DFT results

Q: What does PBEsol on HSE06 geometries give for the complex formed by an Y-for-Hf substitution and a Si-for-Hf substitution (Y_Hf–Si_Hf) in ferroelectric orthorhombic hafnia (charge 0, spin 1/2, about C1 symmetry, nucleus: Hf with 7 O at 2.03 to 2.37 Å, 2.05 Å from the atom with the most spin) (remark: a lower, rearranged state exists; the electron may be partly the host's own)?
A: The Voronoi spin population of the atom is -0.005 electrons.

Task: estimate the DD-PBE0 on HSE06 geometries result for the complex formed by interstitial N and a S-for-C substitution (N_i–S_C) in 4H-silicon carbide in P6_3mc (4H polytype, charge 0, spin 1/2, on the hexagonal site of C, about C1 symmetry, nucleus: Si with 4 C at 1.88 to 1.89 Å and 1 Si at 2.63 Å, 2.63 Å from the atom with the most spin) (remark: this charge is never the stable one).
Answer: Voronoi spin population of the atom 0.058 electrons

Q: What does r²SCAN on HSE06 geometries give for the complex formed by an Y-for-Zr substitution and a Cl-for-O substitution (Y_Zr–Cl_O) in monoclinic zirconium dioxide (charge -1, spin 1/2, on the O site with 3 Zr at a mean 2.09 Å, about C1 symmetry, nucleus: Zr with 7 O at 2.00 to 2.34 Å, 3.29 Å from the atom with the most spin)?
A: The Voronoi spin population of the atom is 0.018 electrons.